First-principles data

- SrPt₂SnAs (P2₁/m, #11), (010) facet, 4.5-Å-thick slab: DFT-HSE06 E_vac − E_F 3.58 eV
- Nb, (111) thin film, slab thickness of about 11 Å: rev-vdW-DF2 E_vac − E_F 4.51 eV
- Ca₃Mg₂In₂ (Immm, #71), (010) facet, 10.0-Å-thick slab: mBEEF E_vac − E_F 3.59 eV
- TaSi₂C₃ (Cmc2₁, #36), (110) facet, 14.8-Å-thick slab: r²SCAN+rVV10 E_vac − E_F 3.54 eV
- CaMgAuIn, (110) film, about 12 Å thick (on the ordered crystal's own axes), with Zn for the outermost In: DFT-PBEsol E_vac − E_F 3.79 eV
- CoGe₂ (I4/mcm, #140), (101) facet, 7.5-Å-thick slab: HSEsol E_vac − E_F 4.82 eV
- Y₄ZnAl₃ (P4/mmm, #123), (110) facet, 7.5-Å-thick slab: DFT-PBEsol E_vac − E_F 3.69 eV
- MgHfZrPd (P4mm, #99), (110) facet, 6.9-Å-thick slab: rev-vdW-DF2 E_vac − E_F 3.97 eV